- the reaction MoO(NH2)Cl2* → MoOCl2* + NH2* on Mo/N-terminated β-Mo2N(001): rev-vdW-DF2 Mo-N distance in the transition state (breaking bond) 2.69 Å, magnitude of the transition state's imaginary frequency (rigid slab) 192 cm-1, net Bader charge on the adsorbate in the transition state -1.50 e, zero-point correction to the forward barrier -0.04 eV
- reaction Mo((CH3)3CN)2(N(CH3)2)2* → Mo((CH3)3CN)(N(CH3)2)2* + (CH3)3CN* on Mo(110) precovered with 3.4 C2H5 per nm², surface cell area 1.75 nm²: rev-vdW-DF2 Mo-N distance in the transition state (breaking bond) 3.38 Å, magnitude of the transition state's imaginary frequency (rigid slab) 136 cm-1, net Bader charge on the adsorbate in the transition state -1.72 e, zero-point correction to the forward barrier -0.04 eV
- Mo(N(CH3)2)3* → Mo(N(CH3)2)2* + N(CH3)2* on the Si-terminated Mo3Si(110) surface: rev-vdW-DF2 Mo-N distance in the transition state (breaking bond) 3.03 Å, magnitude of the transition state's imaginary frequency (rigid slab) 65 cm-1, net Bader charge on the adsorbate in the transition state -0.87 e, zero-point correction to the forward barrier -0.02 eV